Calculated properties

At the PBE level, SrCaPBr(110) surface (P4/mmm, #123) (slab thickness = 6.1 Å) (remark: doubtful: it includes the strain energy of another functional's geometry) shows a specific surface energy of 0.26 J/m^2. According to PBE, the (11-20) surface of CsBiF6 (R-3) (8.0 Å film) (remark: doubtful: it includes the strain energy of another functional's geometry) has a specific surface energy of 0.07 J/m^2.